DFT results

* δ-niobium nitride: GGA-PBE lattice constant a 4.418 Å, density 8.232 g/cm³, mean distance to the nearest neighbour 2.209 Å [measured: a = 4.387 Å (fcc), density 8.4 g/cm³ (NaCl type)]
* FePd [R-3m], -2% biaxial strain in the (0001) plane: GGA-PBEsol lattice constant a 2.626 Å, lattice constant c 13.06 Å, density 10.37 g/cm³, mean distance to the nearest neighbour 2.626 Å, shortest distance from Pd to its first shell of neighbours 2.626 Å, longest distance from Pd to its first shell of neighbours 2.653 Å
* Sr₂TiZrO₆ [P4/mmm, No. 123]: GGA-PBEsol lattice constant a 4.032 Å, lattice constant c 7.997 Å, density 5.241 g/cm³, mean distance to the nearest neighbour 2.132 Å, shortest distance from Sr to its first shell of neighbours 2.761 Å, longest distance from Sr to its first shell of neighbours 2.920 Å
* SnGeCO [P3m1]: r²SCAN lattice constant a 3.684 Å, lattice constant c 5.245 Å, density 5.908 g/cm³, mean distance to the nearest neighbour 2.100 Å